formula  system  theory  remark  lowest principal elastic dipole moment at charge -1 and EF = Ev (positive sign: defect expands the lattice) [eV]  intermediate principal double-force moment of the defect (elastic dipole, positive = expansive), charge -1, Fermi level at the top of the valence band [eV]  largest principal value of the elastic dipole tensor in charge state -1 with the Fermi level at the VBM (positive for lattice expansion) [eV]
GaN  magnesium-boron pair (MgGa–BGa), ground-state configuration in each charge state  DFT-HSE06  not checked against measurements  -14.6  -12.4  -11.9